At the rev-vdW-DF2//r2SCAN+rVV10 level, the reaction Al* + 3 F* + 2 Hacac(g) → Al vacancy + AlF(acac)2(g) + 2 HF(g) at a top Al atom (originally bonded to 5 F) on α-AlF3(01-12) at its fivefold site (1.92 nm² cell) (remark: r2SCAN+rVV10 missed its lab check on which materials etch) shows an overall reaction energy per atom removed of 3.89 eV. According to ωB97M-V//r2SCAN+rVV10, the reaction Zr* + 4 F* + 2 Hhfac(g) → ZrF2(hfac)2(g) + 2 HF(g) at the added Zr atom (originally bonded to 6 F) on β-ZrF4(100) with one ZrF4 adunit (1.54 nm² supercell) (remark: r2SCAN+rVV10 missed its lab check on which materials etch) has an overall reaction energy per atom removed of 1.53 eV. According to r2SCAN+rVV10, the etch reaction 1/2 Al2O3(s) + 3 HCl(g) + CO(g) → AlCl3(CO)(g) + 1.5 H2O(g) of Al2O3 (bulk) (space group R-3c) has an overall reaction energy per atom removed of 0.92 eV.